Calculated properties

Q: What does RPBE on r²SCAN geometries give for an osmium atom occupying a silicon lattice site in NiSi2 in No. 225 (rich limits set by the pure elements or spontaneous vacancies, ignoring other compounds) (remark: not checked against measurements)?
A: The heat of solution of bulk osmium at the Ni-rich limit is 0.33 eV and the heat of solution of bulk osmium at the Si-rich limit is 0.80 eV.

Task: estimate the PBEsol on r²SCAN geometries result for interstitial Os in NbN in P-6m2 (remark: not checked against measurements).
Answer: Os defect formation energy (reference: elemental bulk Os) 11.96 eV